We ran r²SCAN linear response on tetragonal LiTl2FeCl6 (space group P4/mbm) (transition: Néel) and found that its Néel temperature in the mean-field approximation (linear response) is 509 K, its θCW (linear response) is -496 K, its linear-response magnon bandwidth W is 58 meV and its magnon velocity from linear response is 29.9 km s⁻¹.
We ran r²SCAN linear response, mean field on rhombohedral CaOs2O6 (space group R32) and found that its Néel temperature in the mean-field approximation (linear response) is 992 K.
When Ca3AgRuO6 (space group R-3c) (transition: Néel) is calculated with r²SCAN linear response, the Néel temperature in the mean-field approximation (linear response) is 81 K, the θCW (linear response) is -79 K, the linear-response magnon bandwidth W is 14 meV and the magnon velocity from linear response is 7.7 km s⁻¹.
When tetragonal PbFe2Se4 (space group I422) (transition: Néel) is calculated with r²SCAN linear response, mean field, the Néel temperature in the mean-field approximation (linear response) is 1706 K.
When KFeSe2 (space group C2/c) (transition: Néel) is calculated with r²SCAN linear response, mean field, the Néel temperature in the mean-field approximation (linear response) is 1736 K.
When orthorhombic SrLaCuCoO5 (space group Pmm2) (transition: Néel) is calculated with PBE+U linear response, mean field, the Néel temperature in the mean-field approximation (linear response) is 881 K.
When orthorhombic NiCN2 (space group Pnnm) is calculated with r²SCAN linear response, mean field, the Néel temperature in the mean-field approximation (linear response) is 217 K.
We ran r²SCAN linear response on tetragonal AlV2O4 (space group I41md) (transition: Néel) and found that its Néel temperature in the mean-field approximation (linear response) is 1074 K, its θCW (linear response) is -542 K, its linear-response magnon bandwidth W is 317 meV and its magnon velocity from linear response is 60.8 km s⁻¹.
When tetragonal Ba2SmFe3O8 (space group P4/mmm) is calculated with r²SCAN linear response, mean field, the Néel temperature in the mean-field approximation (linear response) is 1018 K.
When orthorhombic Li2MnN2 (space group Ibam) is calculated with r²SCAN linear response, mean field, the Néel temperature in the mean-field approximation (linear response) is 1716 K.
When orthorhombic AgPbBiFe2S6 (space group Imm2) is calculated with r²SCAN linear response, mean field, the Néel temperature in the mean-field approximation (linear response) is 1194 K.
We ran r²SCAN+U linear response on zinc-blende CoO (space group F-43m) (transition: Néel) and found that its Néel temperature in the mean-field approximation (linear response) is 147 K, its θCW (linear response) is -480 K and its magnon velocity from linear response is 14.9 km s⁻¹. In experiments on CoO (MgO type, Fm-3m), the Curie-Weiss temperature is -330 K.
When orthorhombic Ac2NiO4 (space group Immm) is calculated with r²SCAN linear response, mean field, the Néel temperature in the mean-field approximation (linear response) is 412 K.
We ran r²SCAN linear response, mean field on Sr3Fe2O5Br2 (space group I4/mmm) and found that its Néel temperature in the mean-field approximation (linear response) is 1156 K.
When RbNiFeF6 (space group Pmmm) is calculated with r²SCAN linear response, mean field, the Néel temperature in the mean-field approximation (linear response) is 450 K.
When Rb3Pd2PtF9 (space group P-3m1) is calculated with r²SCAN linear response, mean field, the Néel temperature in the mean-field approximation (linear response) is 1071 K.